crystal	symmetry	case	method	remark	magnetic moment per atom [μ_B/atom]
trigonal Rh2CaO6	P-31m	-	SCAN	-	0.44
tetragonal NiCo2Ta	I-4m2	+3% shear deformation between [100] and [001]	DFT (r2SCAN)	-	0.52
tetragonal Ga2CoRh4Mg	P4/mmm	+1.2% shear deformation between [001] and [110]	HISS	-	0.40
rhombohedral Ni2Rh3	R-3m	-	optB86b-vdW	-	0.23
orthorhombic Ni5Si	Cmmm	magnetic ordering: ferromagnetic	LDA (VWN)	-	0.00
tetragonal GaIr2Fe4Si	P-4m2	-	LAK	-	1.45
tetragonal FeBa2F6	I4/mmm	magnetic ordering: ferromagnetic	vdW-DF-cx	-	0.44
CoCu4In	F-43m	+0.8% biaxial strain in the (001) plane	DFT (r2SCAN)	doubtful: the cells may be in different spin or electronic states, so their differences needn't come from the stated change	0.32
tetragonal BiTi2AlO6	I4mm	-	DFT (r2SCAN)	-	0.18
monoclinic TaRuO4	P2/c	-	MN15-L	-	0.17
MnFeCo3Ni3	P4mm	-	SCAN	-	1.68
AuCuFe2O4	P-6m2	-	HSE12	-	1.25
trigonal ZrV2S4Te2	P-3m1	lattice fixed to that of Hf2ZrS4Te2	DFT (LDA)	-	0.26
Tl2RhF6	Fm-3m	-	DFT (r2SCAN)	-	0.11
cubic CmO2	Fm-3m	-0.5% biaxial strain parallel to (111)	DFT-PBEsol	-	2.00
paramontroseite vanadium(IV) oxide	-	-1.6% biaxial strain parallel to (010)	hybrid DFT (HSE06)	-	0.33